First-principles data

A neutral V-on-Ru antisite in VRu4Ge3 (space group I4/mmm) (32-atom cell, from the pure elements) was studied in GAM (remark: doubtful: it includes the strain energy of another functional's geometry), where its energy of formation equals 0.4 eV.

Within HSE, a neutral vacant Ta site (3-fold site) in monoclinic Ta4IrC2 (space group P21/m, No. 11) (28-atom host supercell, chemical potentials taken from the elemental phases) (remark: doubtful: it includes the strain energy of another functional's geometry) is found to have an energy of formation of 4.2 eV.

Neutral Mn on the Zn site in cubic TaMn4Zn (space group F-43m, No. 216) (24-atom host supercell, chemical potentials taken from the elemental phases) was studied in MACE-MPA-0 (machine-learned potential), where its energy of formation equals 0.2 eV.

Within HSE, neutral N on the C site in trigonal Mg2Zr4CN (space group P-3m1, No. 164) (32-atom host supercell, chemical potentials taken from the elemental phases) (remark: doubtful: it includes the strain energy of another functional's geometry) is found to have an energy of formation of -1.8 eV.

A neutral N vacancy (site 6 of 8) in Zn3In2Ge3N8 (space group Pm) (32-atom cell, from the pure elements) was studied in vdW-DF2 (remark: doubtful: it includes the strain energy of another functional's geometry), where its energy of formation equals 0.8 eV.

A neutral Si-on-Ge antisite (site 2 of 2) in ZrGe2Si3N8 (space group Cc) (28-atom cell, from the pure elements) was studied in LDA (remark: doubtful: it includes the strain energy of another functional's geometry), where its energy of formation equals -2.7 eV.

Within MACE-MPA-0 (machine-learned potential), a neutral Ir-on-Ni antisite in IrNiSi (space group P4/nmm) (24-atom cell, from the pure elements) is found to have an energy of formation of 0.6 eV.

A neutral S vacancy in Y2SSe2 (space group Cmcm) (30-atom cell, from the pure elements) was studied in optPBE-vdW (remark: doubtful: it includes the strain energy of another functional's geometry), where its energy of formation equals 4.6 eV.

A neutral vacant Na site in tetragonal NaAgF4 (space group I4/mcm, No. 140) (24-atom host supercell, chemical potentials taken from the elemental phases) was studied in GGA-PBEsol, where its energy of formation equals 6.6 eV.

A neutral V-on-Sb antisite in Hf6VSb2 (space group P31m) (27-atom cell, from the pure elements) was studied in GGA-PBEsol, where its energy of formation equals 3.0 eV.

A neutral Si vacancy (site 2 of 3) in SnGe8Si3 (space group Pmm2) (24-atom cell, from the pure elements) was studied in SCAN, where its energy of formation equals 3.0 eV.

Within GGA-PBEsol, a neutral Lu vacancy in Lu2TiO5 (space group C2/c) (32-atom cell, from the pure elements) (remark: doubtful: the cell isn't fully relaxed) is found to have an energy of formation of 12.5 eV.

Within PET-OMat-S (machine-learned potential), a neutral vacant In site (site 5 of 5) in tetragonal In12SnBi3 (space group P4/mmm, No. 123) (32-atom host supercell, chemical potentials taken from the elemental phases) is found to have an energy of formation of 0.3 eV.

A neutral H interstitial defect in rhombohedral Y8As3PS3 (space group R-3m, No. 166) (30-atom host supercell, chemical potentials taken from the elemental phases) was studied in BLYP (remark: doubtful: it includes the strain energy of another functional's geometry), where its energy of formation equals -0.6 eV.

A neutral S interstitial in rhombohedral Cu2Cr3SbS8 (space group R-3m, No. 166) (28-atom host supercell, chemical potentials taken from the elemental phases) was studied in r²SCAN, where its energy of formation equals 2.5 eV.

A neutral Si vacancy in Hf3Cu4Si2 (space group P-62m) (27-atom cell, from the pure elements) was studied in SOGGA11 (remark: doubtful: it includes the strain energy of another functional's geometry), where its energy of formation equals 2.7 eV.

Within optB88-vdW, a neutral vacant Ti site (site 2 of 2) in orthorhombic Ti3VO8 (space group Immm, No. 71) (36-atom host supercell, chemical potentials taken from the elemental phases) (remark: doubtful: it includes the strain energy of another functional's geometry) is found to have an energy of formation of 9.2 eV.

Within optB88-vdW, a neutral Ru-on-Te antisite (3-fold site) in Ru3Te8 (space group R-3) (33-atom cell, Ru-rich) (remark: doubtful: it includes the strain energy of another functional's geometry) is found to have an energy of formation of 2.5 eV.

Within LDA, a neutral vacant P site in a sheet of CaPS3 (40-atom host supercell, chemical potentials taken from the elemental phases) (remark: doubtful: it includes the strain energy of another functional's geometry) is found to have an energy of formation of 3.8 eV.

A neutral vacant Sn site in tetragonal TiRh2Sn (space group I4/mmm, No. 139) (32-atom host supercell, chemical potentials taken from the elemental phases) was studied in SOGGA11 (remark: doubtful: it includes the strain energy of another functional's geometry), where its energy of formation equals 1.9 eV.

Within r²SCAN, a neutral O interstitial defect in orthorhombic In4NP2As (space group Amm2, No. 38) (32-atom host supercell, chemical potentials taken from the elemental phases) is found to have an energy of formation of -1.8 eV.

Within PET-OMat-S (machine-learned potential), a neutral vacant Se site (site 2 of 5) in trigonal CdZn5SSe5 (space group P3m1, No. 156) (36-atom host supercell, chemical potentials taken from the elemental phases) is found to have an energy of formation of 3.5 eV.

Within r²SCAN, a neutral vacant Fr site in tetragonal FrRb3Se2 (space group P-4m2, No. 115) (24-atom host supercell, chemical potentials taken from the elemental phases) is found to have an energy of formation of 2.7 eV.

Neutral Au on the La site in tetragonal La2PtAu3Al4 (space group P-4m2, No. 115) (30-atom host supercell, chemical potentials taken from the elemental phases) was studied in r2SCAN+SOC (remark: doubtful: it includes the strain energy of another functional's geometry), where its energy of formation equals 3.6 eV.